Calculated properties

Q: What does HSE give for the N_O–Si_In pair in bixbyite In₂O₃ (#206) (charge +3, spin 1/2, on the In site with 6 O at a mean 2.19 Å, about C1 symmetry, nucleus: In with 6 O at 2.12 to 2.31 Å, 3.21 Å from the atom with the most spin)?
A: The quadrupole coupling eQVzz/h of ¹¹⁵In is 175 MHz, the field-gradient asymmetry η is 0.34, the net spin on the atom (in its Voronoi cell) is 0.008 electrons, the net s spin on the atom (in its PAW sphere) is 0.003 electrons, the net p spin on the atom (in its PAW sphere) is 0.004 electrons and the net d spin on the atom (in its PAW sphere) is 0.003 electrons.

Task: estimate the r2SCAN+rVV10 result for a C atom (bonded to H, 2 C and Hf; C-C 1.41 to 1.42 Å, C-Hf 2.53 Å; one of 5 alike) of intact adsorbed HfCp2Me2 on bare (110)-oriented molybdenum surface (0.89 nm⁻² coverage) (remark: partly dissociated, with a bond stretched by over 18%; at best metastable, as a reacted form is lower).
Answer: bond length C-H 1.08 Å and height above the adsorbate-free surface's top heavy atom 3.9 Å

Q: What does DD-r2SCAN give for Tc on Hf's site in monoclinic HfO2 (P21/c) (net spin 1 μB at charge +2 and 2 μB at charge +1) (remark: such values missed their lab check)?
A: The emission width at 0 K (electron capture at charge +2) is 0.53 eV.

Task: estimate the B2GP-PLYP-D3(BJ)//ωB97X-D3(BJ) result for the gas-phase dissociative electron attachment e⁻ + SiMe3(tBu) → SiMe2(tBu) + CH3⁻ (remark: not checked against measurements).
Answer: thermochemical threshold energy at 0 K 3.89 eV

Q: What does ωB97M-V/SMD//B3LYP-D4 with 12 explicit outer waters give for the aqueous equilibrium [Cu(H2O)6]²⁺ + C2H4NO2⁻ ⇌ [Cu(C2H4NO2)(H2O)3]⁺ + 3 H2O (ligand, in any protonation state: acetohydroxamate) (remark: this method missed its lab check; the method's mean absolute error on like measurements is 1.8 log units)?
A: The log10 of the binding constant at 25 °C is 10.3 and the standard Gibbs energy of reaction at 25 °C is -58.8 kJ/mol.

Q: What does PBEsol + Landauer transport give for hcp Ru (336̄2)[11̄00] symmetric tilt boundary (remark: the same calculation in r2SCAN missed its lab check)?
A: The specific resistance is 0.551 fΩ m², the mean electron reflection probability is 45.6 % and the Landauer conductance per area is 0.8281 ×10¹⁵ S/m².

Task: estimate the GGA-PBEsol result for the polar Pca2₁ phase of Hf₀.₅Zr₀.₅O₂ with 6.25 cat.% Y and compensating vacancies on 1.56% of O sites (uniform switching through the tetragonal structure, (111) film, ε_biax = +2%, one quasirandom Hf₁₅Zr₁₅Y₂O₆₃ cell) (remark: not checked against measurements).
Answer: switching barrier 30.9 meV per formula unit, energy of the reversed state relative to the start, with the dopants left in place 9.9 meV per formula unit and spontaneous polarization (half the charge switched along c) 44.0 μC/cm²

Q: What does r²SCAN give for an In atom (bonded to 5 O; 3.81 Å from the defect) at an O vacancy holding two H (charge 0; as two H on metals; the missing O was bonded to 2 In and 1 Zn; nearest metals In at 2.1 Å, In at 2.5 Å, Zn at 2.5 Å, Zn at 2.6 Å and Zn at 3.7 Å) in underdense amorphous InGaZnO₄ of density 4.75 g/cm³ (remark: such values missed their lab check, which had only other elements; a learned potential made the glass)?
A: The quadrupole coupling C_Q of ¹¹⁵In is 227 MHz and the field-gradient asymmetry η is 0.75.